We ran DD-PBE0 on HSE06 geometries on a nearest-neighbor Mg_Al–Ge_Al pair in sapphire (Al₂O₃) (charge +1, spin 1/2, about C1 symmetry, nucleus: Al with 6 O at 1.79 to 2.22 Å, 2.22 Å from the atom with the most spin) (remark: HSE06, which gave the structure, may spread the hole too far; the isotropic part lacks core polarization) and found that its ²⁷Al isotropic hyperfine coupling constant is -18.9 MHz and its axial part b of the aluminum-27 hyperfine interaction (A∥ = A_iso + 2b) is 1.33 MHz. When a nearest-neighbor Ti_Al–Hf_Al pair in wurtzite AlN in #186 (charge -1, spin 3/2, about C1 symmetry, nucleus: Al with 4 N at 1.82 to 1.91 Å, 3.12 Å from the atom with the most spin) is calculated with PBEsol on HSE06 geometries (remark: the ground state is unsure; the isotropic part lacks core polarization), the ²⁷Al isotropic hyperfine coupling constant is 13.6 MHz and the axial part b of the aluminum-27 hyperfine interaction (A∥ = A_iso + 2b) is 0.70 MHz.